DFT results

Task: estimate the r2SCAN+D3(BJ)-ATM result for YScNb2O8 [#82] (remark: doubtful: it includes the strain energy of another functional's geometry).
Answer: mixing energy relative to YNbO4 and ScNbO4 in the I41/a structure 14.41 meV/atom

Task: estimate the DFT (r2SCAN) result for TiVC2 [P4/mmm].
Answer: density of states N(E) averaged over approximately EF ± 0.4 eV 0.409 states/eV per atom, Voigt–Reuss–Hill shear modulus 212.9 GPa, modulus of elasticity (Hill average) 512.5 GPa, highest zone-center phonon frequency of the computed cell 688.8 cm⁻¹, mixing energy relative to TiC and VC in the Fm-3m structure 17.11 meV/atom and Poisson's ratio from the Hill-averaged bulk and shear moduli 0.204